{"formula": "CuGaSe2, doped with 10^20.2 cm⁻³ Cd, grown at 950 °C with anion share 1 and copper share 1 and 10^0 bar of hydrogen, annealed at 600 °C", "xc": "Our DFT code (r2SCAN)", "acceptor binding energy [eV]": 0.0408}
{"formula": "MoTe₂ (dopant: Nb, doping density: 10^19.8/cm³, growth: 550 °C at anion share 0.7)", "xc": "HSE06 with charged-cell correction", "acceptor binding energy [eV]": 0.108}
{"formula": "silicon–germanium containing 30% germanium and 10^18.65 boron atoms/cm³, annealed at 725 °C following growth at 900 °C in a hydrogen ambient of 10^−1.5 bar", "xc": "HSE (25% exact exchange in Si, 33% in Ge)", "acceptor binding energy [eV]": 0.0221}
{"formula": "AlN, doped with 10^17.9 cm⁻³ Mg, grown at 900 °C with anion share 1 and 10^0 bar of hydrogen, annealed at 850 °C", "xc": "VASP (PBEsol with hybrid band edges)", "remark": "hydrogen from H2 or its compound with the anion, whichever gives it the lower chemical potential", "acceptor binding energy [eV]": 1.22}
{"formula": "Cu₂O (dopant: Na, doping density: 10^17.1/cm³, growth: 1100 °C at anion share 0.62)", "xc": "VASP (PBEsol with hybrid band edges)", "acceptor binding energy [eV]": 0.145, "log10 of the compensating charge density in cm⁻³": 19.7}
{"formula": "CdTe grown at 400 °C and anion share 0.2 with As and Cl doping concentrations of 10^17.3 and 10^16.8 cm⁻³", "xc": "HSE (33% exact exchange) with PBEsol spin-orbit shift", "acceptor binding energy [eV]": 0.0821}
{"formula": "magnesium-doped Ga₂O₃ with a dopant concentration of 10^15.6 cm⁻³, annealed at 700 °C after growth at 1000 °C, an anion share of 1 and a hydrogen partial pressure of 10^0 bar", "xc": "Our DFT code (r2SCAN)", "remark": "hydrogen from H2 or its compound with the anion, whichever gives it the lower chemical potential", "acceptor binding energy [eV]": 0.385}
{"formula": "solid solution of 5 mol% GaAs in GaSb, Zn-doped at a level of 10^20.3 cm⁻³, grown under hydrogen (10^−1 bar, 500 °C, anion share 0.6) and thermally annealed at 400 °C", "xc": "HSE (33% exact exchange) with PBEsol spin-orbit shift", "acceptor binding energy [eV]": 0.0113}
{"formula": "InSe (dopant: Zn, doping density: 10^15.3/cm³, growth: 370 °C at anion share 1)", "xc": "HSE06 defect energies with PBEsol spin-orbit shift", "acceptor binding energy [eV]": 0.190}
{"formula": "SnSe (dopant: Tl, doping density: 10^19.04/cm³, growth: 300 °C at anion share 1)", "xc": "HSE (33% exact exchange)", "acceptor binding energy [eV]": 0.00324}
{"formula": "beryllium-doped GaP with a dopant concentration of 10^18.35 cm⁻³, annealed at 350 °C after growth at 850 °C, an anion share of 0.5 and a hydrogen partial pressure of 10^−3.5 bar", "xc": "HSE (33% exact exchange) with charged-cell correction", "acceptor binding energy [eV]": 0.0392}
{"formula": "ZnTe, doped with 10^17.62 cm⁻³ P, grown at 1000 °C with anion share 0.31", "xc": "HSE (33% exact exchange)", "acceptor binding energy [eV]": 0.0447}
{"formula": "GaAs (dopant: Cd, doping density: 10^17.5/cm³, growth: 675 °C at anion share 0.4)", "xc": "HSE (33% exact exchange) with charged-cell correction", "acceptor binding energy [eV]": 0.0342}
{"formula": "WSe2, doped with 10^19 cm⁻³ Nb, grown at 740 °C with anion share 0.7", "xc": "HSE06 with charged-cell correction", "acceptor binding energy [eV]": 0.139}
{"formula": "cubic GaN, doped with 10^16.7 cm⁻³ Mg, grown at 1050 °C with anion share 1", "xc": "VASP (PBEsol with hybrid band edges)", "acceptor binding energy [eV]": 0.127}
{"formula": "4H-SiC, doped with 10^20.2 cm⁻³ Al, grown at 1900 °C with anion share 0.8", "xc": "HSE06 with charged-cell correction", "acceptor binding energy [eV]": 0.213}
{"formula": "MoS₂ (dopant: Nb, doping density: 10^20.51/cm³, growth: 1100 °C at anion share 0.7)", "xc": "HSE06 with charged-cell correction", "acceptor binding energy [eV]": 0.167}
{"formula": "niobium-doped WS₂ with a dopant concentration of 10^20.32 cm⁻³, annealed at 600 °C after growth at 1050 °C, an anion share of 0.6 and a hydrogen partial pressure of 10^−3.5 bar", "xc": "HSE06 with PBEsol spin-orbit shift", "remark": "hydrogen from H2 or its compound with the anion, whichever gives it the lower chemical potential", "acceptor binding energy [eV]": 0.177}
{"formula": "CuGaO₂ doped to 10^19.5 cm⁻³ with magnesium and prepared at a growth temperature of 800 °C, a copper share of 1 and an anion share of 0.5", "xc": "HSE06 with PBEsol spin-orbit and vibrational shifts", "acceptor binding energy [eV]": 0.452}
{"formula": "GaSb, doped with 10^20.05 cm⁻³ Zn, grown at 700 °C with anion share 0.6 and 10^−1 bar of hydrogen, annealed at 400 °C", "xc": "HSE (33% exact exchange) with PBEsol spin-orbit shift", "acceptor binding energy [eV]": 0.0106}
{"formula": "BP (dopant: Be, doping density: 10^19.8/cm³, growth: 1100 °C at anion share 0.25)", "xc": "HSE06 (33% exact exchange in cubic BN) with charge corrections", "acceptor binding energy [eV]": 0.0820}
{"formula": "GaAs with 20% GaP, doped with 10^17.25 cm⁻³ Be, grown at 800 °C with anion share 0.5 and 10^−1 bar of hydrogen, annealed at 550 °C", "xc": "VASP (PBEsol with hybrid band edges)", "acceptor binding energy [eV]": 0.0240, "chemical potential excess over saturation [eV]": -1.09}
{"formula": "CuScO₂ doped to 10^20.5 cm⁻³ with magnesium, grown at 450 °C in 10^−0.5 bar of hydrogen with anion and copper shares of 1 and 0.5 respectively, and subsequently annealed at 450 °C", "xc": "VASP (PBEsol with hybrid band edges)", "remark": "hydrogen from H2 or its compound with the anion, whichever gives it the lower chemical potential", "acceptor binding energy [eV]": 0.256}
{"formula": "SnS grown at 420 °C and anion share 1 with Na and Sb doping concentrations of 10^20.1 and 10^19.8 cm⁻³", "xc": "HSE (33% exact exchange)", "acceptor binding energy [eV]": 0.00140}